| Crystal | Symmetry | Case | Functional | Remark | Result |
|---|---|---|---|---|---|
| ceria (cerium dioxide) | - | Fe_{i} | r2SCAN with HSE06 band edges | a lower state may be missing | zero phonon line (hole capture at charge +1) 1.92 eV; relaxation energy (hole capture at charge +1) 0.45 eV; mean phonon energy (hole capture at charge +1) 53 meV; lower bound on the Huang Rhys factor (hole capture at charge +1) 8.5; classical barrier to nonradiative capture (hole capture at charge +1) 1.20 eV; emission width at 300 K (hole capture at charge +1) 0.42 eV |
| C diffusion along the Σ11 (332)[1-10] symmetric tilt grain boundary in bcc Mo | - | - | r²SCAN | this method missed its lab check | activation energy including any defect formation (along [1-10]) 2.16 eV; activation energy including any defect formation (along [11-3]) 1.19 eV; activation energy in the easiest direction minus the bulk's -0.13 eV; activation energy in the easiest direction minus the bulk's, plus the segregation energy -2.27 eV |
| molybdenum monocarbide | #187 | vacancy-assisted rhodium migration, replacing carbon, with a carbon-site vacancy as its partner | optB86b-vdW on r2SCAN geometries | not checked against measurements; the host rearranges differently round the pair and the lone vacancy | solute-vacancy binding energy (positive if they attract) 1.08 eV |
| hydroxylated wurtzite ZnO(0001) surface with 5.6 OH per nm² in bridge sites | - | surface Zn atom (bonded to 3 O, and to Cl of the adsorbate; 1.3 Å below the adsorbate-free surface's top heavy atom) beside the adsorbed product of the step O-SnCl3* + H2O → O-SnCl2(OH)* + HCl (earlier: SnCl4 binds at O-H and loses Cl as HCl), surface coverage 0.92 nm⁻² | PBEsol ΔSCF on r2SCAN+rVV10 geometries | its lab check passed, but had no case like this; the slab has an unscreened polarization field; the slab's own field lowers the top's lines by roughly 0.2 eV against the substrate's; the product may have lower forms | core-level Zn 2p3/2 binding-energy shift (relative to the substrate's own line) 0.12 eV |